We ran transition-state theory on HSE06-D3(BJ)//r²SCAN+rVV10 on the reaction Ru(PhEt)(Et-chd·H)* + H2 → Ru(Et-chd·H)(H2)* + PhEt (with further changes of bonds) on methylated amorphous SiO2 (a model of SiOCH), with 2.8 Si-CH3 and 1.4 OH per nm², carrying the product of O-H* + Ru(PhEt)(Et-chd) → O-Ru(PhEt)(Et-chd·H)* (1.45 nm² supercell, gas pressure 10 Pa) (remark: not checked against measurements; a structure isn't fully relaxed; one patch of a glass that a learned potential made; other bonds change too; the slab may have a lower form; with estimated vibrations) and found that its E_a for desorption of the gaseous product (Arrhenius, 250 °C) is 0.50 eV and its log10 k in s⁻¹ for the product desorption step at 250 °C is 12.0.

When the reaction O-H* + TiCl4 → O-TiCl3* + HCl on amorphous HfO2 with 6.7 OH/nm² (1.19 nm² supercell, gas pressure 10 Pa) is calculated with transition-state theory on r²SCAN+rVV10 (remark: not checked against measurements; one patch of a glass that a learned potential made), the E_a for desorption of the gaseous product (Arrhenius, 250 °C) is 0.20 eV, the log10 of the prefactor of desorption of the gaseous product in s⁻¹ at 250 °C is 14.6 and the log10 k in s⁻¹ for the product desorption step at 250 °C is 12.6.

When the reaction N-H* + MoCl5 → N-MoCl4* + HCl at a full inhibitor layer of acetic acid (bound by AcOH + NH2* → C2H3O2* + NH3; 4.3 per nm²), less one molecule per cell, on amorphous Si3N4 with 4.3×10¹⁴ cm⁻² NH2 and 4.3×10¹⁴ cm⁻² NH (1.16 nm² supercell, gas pressure 10 Pa) is calculated with transition-state theory on optB88-vdW//r²SCAN+rVV10 (remark: not checked against measurements; its edge-sharing tetrahedra may be unusually reactive; one patch of a glass that a learned potential made; the by-product is still bonded; the slab has a lower form; with estimated vibrations), the E_a for desorption of the gaseous product (Arrhenius, 400 °C) is 0.48 eV and the log10 k in s⁻¹ for the product desorption step at 400 °C is 12.5.

We ran transition-state theory on ωB97M-V//r²SCAN+rVV10 on the reaction [C2H3O2]* + Mo(cht)(CO)3 → [C2H3O2]Mo(cht)(CO)2* + CO (Mo(cht)(CO)3 = tricarbonyl(cycloheptatriene)molybdenum) at a full inhibitor layer of acetic acid (bound by AcOH + OH* → C2H3O2* + H2O; 5.4 per nm²) on amorphous Al2O3 with 7.2 OH per nm² (1.11 nm² cell, gas at 10 Pa) (remark: not checked against measurements; one patch of a glass that a learned potential made; the reference layer relaxed to a lower form; the slab has a lower form; with estimated vibrations) and found that its E_a for desorption of the gaseous product (Arrhenius, 250 °C) is 0.23 eV and its log10 k in s⁻¹ for the product desorption step at 250 °C is 12.1.